| Crystal | Case | Method | Remark | Smallest-magnitude principal value of the ¹⁸⁹Os hyperfine tensor [MHz] | ¹⁸⁹Os A-tensor principal component (middle by magnitude) [MHz] | ¹⁸⁹Os HFC tensor eigenvalue with the largest absolute value [MHz] |
|---|---|---|---|---|---|---|
| cubic indium oxide | point defect Os_In, charge +2, spin 3/2, on the In site with 6 O at a mean 2.18 Å, about S6 symmetry, nucleus: Os with 6 O at 1.97 to 1.98 Å, part of the defect and with the most spin | HSE06 hybrid DFT | transition-metal guests' couplings missed their lab check; much of the isotropic part may be the PAW potential's error; the PAW potential made test molecules' isotropic parts too large; the orbital term is left out, and may be large; the isotropic part lacks core polarization; in a test radical the isotropic part was over 25% off the all-electron value | -275 | -283 | -283 |
| rutile titanium dioxide | point defect Os_Ti, charge +1, spin 3/2, about D2h symmetry, nucleus: Os with 6 O at 1.94 to 1.96 Å, part of the defect and with the most spin | HSE06 hybrid DFT | transition-metal guests' couplings missed their lab check; much of the isotropic part may be the PAW potential's error; the PAW potential made test molecules' isotropic parts too large; the orbital term is left out, and may be large; the isotropic part lacks core polarization; in a test radical the isotropic part was over 25% off the all-electron value | -312 | -314 | -317 |
| baddeleyite (zirconia) | point defect Os_Zr, charge -1, spin 1/2, about C1 symmetry, nucleus: Os with 6 O at 2.01 to 2.21 Å, part of the defect and with the most spin | HSE06 hybrid DFT | transition-metal guests' couplings missed their lab check; much of the isotropic part may be the PAW potential's error; the PAW potential made test molecules' isotropic parts too large; the orbital term is left out, and may be large; the isotropic part lacks core polarization; in a test radical the isotropic part was over 25% off the all-electron value | -108 | -236 | -381 |